{"compound": "the reaction SiHI* → SiI* + H* on Mo(321)", "method": "RPBE//rev-vdW-DF2", "forward barrier E_a,fwd, referenced to the adsorbed reactant [eV]": 0.05}
{"compound": "HCl/wz-ZnO(10-10) adsorption system (8.9 molecules nm⁻², initially bare surface)", "system": "removal of one surface atom as H2O(g), periodic surface cell, 1.34 nm² in area", "method": "RPBE//r²SCAN+rVV10", "remark": "not checked against measurements; a rebuilt layer, which a real surface needn't reach; an upper bound", "minimum removal energy over the sites sampled, any ligands coming from the surface [eV]": 0.84}
{"compound": "gas-phase dissociative ionization e⁻ + Zn(CH2SiMe3)Cl → Zn(CH2SiMe3)⁺ + Cl + 2 e⁻", "method": "r²SCAN-D4//ωB97X-D3(BJ)", "remark": "not checked against measurements", "0 K thermochemical threshold energy [eV]": 11.60}
{"compound": "rutile TiO2", "system": "(101) film clamped to the lattice of SnO2, space group Pc", "method": "DFT-PBEsol", "remark": "not checked against measurements", "total-energy difference (strained minus stress-free cell) [meV per formula unit]": 115.3, "average in-plane normal stress (positive in tension) [GPa]": 10.2, "in-plane epitaxial strain applied through basal lattice constant a (positive for tension) [%]": 3.83, "strain applied to the film plane via the c lattice parameter (tension positive) [%]": 9.26}
{"compound": "a-InGaZnO (In:Ga:Zn = 1:2:1)", "system": "In atom (bonded to 5 O; 3.75 Å from the defect) at an O vacancy (charge +2; the missing O was bonded to 1 In and 2 Ga; nearest metals In at 1.8 Å, Ga at 1.9 Å, Ga at 2.2 Å, Ga at 3.5 Å and Zn at 3.7 Å)", "method": "DFT-r2SCAN", "remark": "such values missed their lab check, which had only other elements; a learned potential made the glass; includes a lasting rearrangement of the glass", "nuclear quadrupole interaction constant C_Q(¹¹⁵In) [MHz]": -179, "EFG asymmetry parameter η": 0.59}
{"compound": "Pd3B", "space_group": "Pnma, No. 62", "method": "rev-vdW-DF2", "remark": "not checked against measurements; counts from a falsely ferromagnetic state of an element", "Δ_fG at T = 200 °C within the harmonic approximation [eV per atom]": -0.280, "Δ_fG at T = 300 °C within the harmonic approximation [eV per atom]": -0.283, "Δ_fG at T = 400 °C within the harmonic approximation [eV per atom]": -0.287}
{"compound": "amorphous SiO2 with 2.1 OSiMe3 and 2.1 OH per nm²", "system": "band of the antisymmetric Si-O stretch of O bonded to two Si (the 2nd highest in wavenumber of 3 such; one mode per cell), 1.5 nm² cell", "method": "r²SCAN+rVV10", "remark": "not checked against measurements; one small patch, and a learned potential made the glass", "I_IR per cell (E ⊥ surface) [km/mol]": 200}
{"compound": "O vacancy with one H inside, in amorphous GaZnO (cation ratio Ga:Zn = 1:2)", "system": "Ga–H–Zn bridge in charge state +1, Ga–H 1.73 Å, H–Zn 1.82 Å, min. H···O separation 2.55 Å", "method": "DFT-r2SCAN", "remark": "a learned potential made the glass; this method's wavenumbers just missed their lab check", "highest-frequency H vibrational mode (harmonic) [1/cm]": 1348, "Q_B(H) [e]": -0.48}
{"compound": "ZnO:Cd (8.33 cat%), layered hexagonal structure with the layers fixed flat", "system": "stress-free, Zn44Cd4O48 SQS supercell, one configuration", "method": "HSE06 on r²SCAN+rVV10 geometries", "remark": "not checked against measurements", "VBO vs. wurtzite phase, anion-site alignment [eV]": -0.12, "ΔE_c relative to wurtzite (anion-aligned) [eV]": 0.03}
{"compound": "second intermediate in the aqueous cleavage of the Si-O bond of Si(OSiH3)F2-OSiH3 (a cluster model of SiO2) by HF with H3PO4", "system": "3 further explicit waters, etchant at 1 mol/L, its parts already together, associative path; at this point: adduct", "method": "ωB97M-V/SMD//B3LYP-D4", "Wiberg bond index of the Si–O bond to the leaving group": 0.42, "partial charge on the central Si from IAO population analysis [e]": 2.02, "partial charge on the leaving oxygen from intrinsic atomic orbital analysis [e]": -0.87}
{"compound": "EtCpH* → EtCp* + H* on the Ru(0001) surface", "system": "EtCpH: 1-ethylcyclopentadiene", "method": "harmonic transition-state theory on optB88-vdW//rev-vdW-DF2", "remark": "the same calculation in rev-vdW-DF2 missed its lab check on barriers", "log10 of the forward rate constant in s⁻¹ at 200 °C": 11.1, "log10 of the forward rate constant in s⁻¹ at 300 °C": 11.6, "log10 of the forward rate constant in s⁻¹ at 400 °C": 12.0, "log₁₀(k_−1/s⁻¹), reverse step, per site with θ = 1 for each reacting adsorbate, T = 300 °C": 4.5, "log10 of the reactive sticking coefficient at 300 °C": 0.0}
{"compound": "amorphous In-Ga-Zn oxide (In:Ga:Zn = 4:2:3)", "system": "In atom (with a share of the trapped electrons; neighbours O at 2.18, 2.23, 2.23, 2.24 and 2.41 Å; nearest metal Zn at 2.85 Å; 4.45 Å from the defect) at interstitial H (charge -1; as a hydroxyl; nearest metals Zn at 2.6 Å, In at 2.6 Å, In at 2.7 Å, Ga at 2.8 Å and Ga at 3.1 Å)", "method": "r²SCAN ΔSCF", "remark": "not checked against measurements; a learned potential made the glass; it may ionize in a larger cell; metals trap two of the electrons, and in HSE06 such forms are almost never as stable as charge +1; without the cell's charged background, about 0.2 eV higher per unit of positive charge", "core-electron binding energy shift ΔCEBE of In 3d from the In mean in the defect-free film [eV]": -0.76}
{"compound": "[TiCl(H2O)5]³⁺(aq)", "system": "singlet state, octahedral geometry", "method": "ωB97M-V/SMD//B3LYP-D4 with no outer waters", "q_IAO(Ti) [e]": 1.53, "Cl ligand charge (IAO) [e]": -0.19, "average H2O ligand charge (IAO) [e]": 0.33, "intrinsic atomic orbital (IAO) charge of the most positive hydrogen [e]": 0.479}
{"compound": "clean W(110)", "system": "reaction SiH2Cl2 → SiH2Cl* + Cl* (dissociative adsorption), slab model with a 1.13 nm² lateral cell", "method": "r²SCAN+rVV10", "remark": "this method missed its lab check on barriers; a barrierless path may exist; a lower path may exist", "activation barrier relative to the adsorbed state [eV]": 0.05, "apparent activation energy (TS relative to the separated reactants) [eV]": -3.09, "reverse activation barrier E_a(rev) [eV]": 0.88}
{"compound": "clean AlAs(110)", "system": "reaction Mg (adatom) + Al (top layer) → Mg (top layer) + Al (adatom) (an adatom's exchange into the top layer), 1.36 nm² cell", "method": "transition-state theory on rev-vdW-DF2//r²SCAN+rVV10", "remark": "not checked against measurements; its electronic state is in doubt", "base-10 logarithm of the barrier-crossing rate constant in s⁻¹ at 400 °C": -0.9, "base-10 logarithm of the barrier-crossing rate constant in s⁻¹ at 550 °C": 1.6, "base-10 logarithm of the barrier-crossing rate constant in s⁻¹ at 700 °C": 3.3}
{"compound": "gaseous RuF", "system": "name: ruthenium monofluoride", "method": "ωB97M-V without VV10//ωB97X-D3(BJ)", "dipole moment μ [D]": 4.83}
{"compound": "the gas-phase reaction TaBr4 → TaBr3 + Br", "method": "a collision-limit estimate on PBE0-D3(BJ)", "remark": "not checked against measurements; a ground state's spin is unsure", "log₁₀ of the upper-bound high-pressure-limit rate coefficient in s⁻¹ at 200 °C": -23.2, "log₁₀ of the upper-bound high-pressure-limit rate coefficient in s⁻¹ at 300 °C": -16.1, "log₁₀ of the upper-bound high-pressure-limit rate coefficient in s⁻¹ at 400 °C": -11.1}
{"compound": "Cl-for-Al substitution at the coincidence-type interphase boundary between (111)-oriented Al3Sc and (0001)-oriented Ti", "system": "1 solute per 0.87 nm², 1:4 surface unit cell match, twist angle 0°, Ti strain -1.6% and -1.6%", "method": "DFT-r2SCAN", "remark": "not checked against measurements; an idealized interface, with no sites tried inside the Ti; the conductor would break within itself first", "free-surface segregation energy from a substitutional site in bulk Al3Sc (negative if bound) (solute on the Ti fracture surface) [eV]": -4.06}
{"compound": "gaseous tris(methylcyclopentadienyl)scandium (Sc(MeCp)3)", "system": "Sc atom (bonded to 15 C), isolated molecule", "method": "r²SCAN ΔSCF on r²SCAN+rVV10 geometries", "remark": "its lab check passed, but lacked some of these elements; less sure for a transition metal in a compound", "core-level Sc 2p3/2 binding-energy shift (relative to Sc bonded to 15 C in gaseous ScCp3) [eV]": -0.36, "initial-state part of the Sc 2p3/2 shift (relative to Sc bonded to 15 C in gaseous ScCp3) [eV]": -0.25, "final-state (screening) part of the Sc 2p3/2 shift (relative to Sc bonded to 15 C in gaseous ScCp3) [eV]": -0.11}
{"compound": "clean Si(001) 2×1", "system": "reaction GeCl2(g) → GeCl2* (addition to dangling bonds; the Ge atom bridges the two sites) at neighbouring atoms of two dimers in one row (bare Si and bare Si), slab model with a 2.36 nm² lateral cell", "method": "HSE06-D3(BJ)//r²SCAN+rVV10", "remark": "not checked against measurements; a state with two lone dangling bonds may have a lower, spin-polarized form", "reaction energy relative to the separated reactants [eV]": -2.05}
{"compound": "As on the Si site at the (114)[1-10] symmetric tilt grain boundary in C11b WSi2", "system": "Si substitutional site, 0.2 Å off the boundary plane, 1 solute/0.82 nm²", "method": "DFT-r2SCAN", "remark": "not checked against measurements", "E_seg vs. substitutional solute in bulk WSi2 (E_seg < 0: segregation favored) [eV]": -0.29}
{"compound": "initially unpassivated copper (110) surface with hydrogen adsorbed to an areal density of 5.6 atoms/nm²", "system": "removal of one surface atom as Cu(g), periodic surface cell, 0.72 nm² in area", "method": "RPBE//r²SCAN+rVV10", "remark": "not checked against measurements; an upper bound", "minimum removal energy over the sites sampled, any ligands coming from the surface [eV]": 3.21}
{"compound": "bare TiN(100)", "system": "reaction Ru(EtCp)(dmpd) → Ru(dmpd)* + EtCp* (Ru(EtCp)(dmpd) = (2,4-dimethylpentadienyl)(ethylcyclopentadienyl)ruthenium) at a full inhibitor layer of butanethiol (bound by BuSH → C4H9S* + ½ H2; 5.6 per nm²), less one molecule per cell,, 1.78 nm² cell, gas at 10 Pa", "method": "transition-state theory on r²SCAN+rVV10", "remark": "not checked against measurements; from a constrained structure, not a true saddle; its electronic state is in doubt; the final products' energy is unknown; the reference layer relaxed to a lower form; with estimated vibrations", "log10 of net reaction events per site per second at 150 °C, disregarding competing reactions": -72.2, "log10 of net reaction events per site per second at 250 °C, disregarding competing reactions": -58.6, "log10 of net reaction events per site per second at 350 °C, disregarding competing reactions": -49.4}
{"compound": "IGZO (InGaZnO4)", "space_group": "P2/m, No. 10", "system": "pair made of H in an interstitial position and a native O interstitial, ordered cation arrangement, net magnetization 1 μB (q = 0), 0 μB (q = -1)", "method": "DFT-r2SCAN", "remark": "one charge is never the lowest (negative U); such values missed their lab check", "E_rel (q = 0, from the q = -1 geometry) [eV]": 0.52, "Huang–Rhys factor S for relaxation in charge state 0 from the geometry of charge state -1": 22, "1D effective phonon energy ħΩ, charge 0, 0/-1 CCD [meV]": 14, "E_rel (q = -1, from the q = 0 geometry) [eV]": 1.18, "Huang–Rhys factor S for relaxation in charge state -1 from the geometry of charge state 0": 41, "1D effective phonon energy ħΩ, charge -1, 0/-1 CCD [meV]": 25}